{"compound": "cleavage of the Sn–O bond by H3PO4 in water for the Sn(OH)3-OSn(OH)3 cluster model of SnO2", "system": "no extra explicit H2O, [etchant] = 1 M, pathway where the new group coordinates to the metal first", "method": "PBE0-D3(BJ)/SMD//B3LYP-D4", "remark": "this method missed its lab check; includes the metal's uptake of water; the metal may hold too few waters; forms with a further bridge, which can be much lower, were left out", "G(INT3) − G(separated reactants) at 25 °C with the bond intact and a new non-water group bound to the metal [kJ mol⁻¹]": -32.0, "G(product complex) − G(separated reactants) at 25 °C [kJ mol⁻¹]": -21.6}
{"compound": "aqueous Si–N hydrolysis of the Si(NHSiH3)(NH2)2-NHSiH3 cluster model of SiN_x with water as the attacking species", "system": "associative mechanism, in pure water, 3 extra water molecules treated explicitly", "method": "ωB97M-V/SMD//B3LYP-D4", "remark": "this method missed its lab check", "G_rel of the 3rd intermediate (adduct, T = 25 °C, zero at isolated reactants) [kJ mol⁻¹]": 44.6}
{"compound": "Si-N bond breaking in silicon nitride (modeled by the cluster Si(NH2)2(OH)-NH2) by an aqueous etchant of HF plus HCl", "system": "3 additional explicit water molecules, 1 M preassociated etchant, associative pathway", "method": "PBE0-D3(BJ)/SMD//B3LYP-D4", "remark": "this method missed its lab check", "G_rel of the 3rd intermediate (adduct, T = 25 °C, zero at isolated reactants) [kJ mol⁻¹]": -97.1, "relative Gibbs energy of TS4 (Si-F bond forming, 25 °C, separated reactants = 0) [kJ mol⁻¹]": -69.0, "Gibbs free energy of the fourth intermediate (adduct) relative to the separated reactants at 25 °C [kJ mol⁻¹]": -158.4, "relative free energy ΔG of the Si–N bond-breaking transition state TS5 at 25 °C (separated reactants taken as zero) [kJ mol⁻¹]": -119.1, "G(product complex) − G(separated reactants) at 25 °C [kJ mol⁻¹]": -165.0}
{"compound": "H2O, assisted by NH3, cleaving the Si-Si bond of SiF2-Si in water on an edge of a ten-atom silicon cluster capped with H modelling a (100) surface", "system": "3 added explicit waters, c(etchant) = 1 mol/L, along the associative path", "method": "ωB97M-V/C-PCM//B3LYP-D4", "remark": "this method missed its lab check", "Gibbs free energy of intermediate 3 (bond cleaved, new group on the central atom) relative to the separated reactants at 25 °C [kJ mol⁻¹]": 2.2, "ΔG_TS4 relative to the sum of the isolated reactants (H transfer, T = 25 °C) [kJ mol⁻¹]": 8.8, "G(product complex) − G(separated reactants) at 25 °C [kJ mol⁻¹]": -83.7}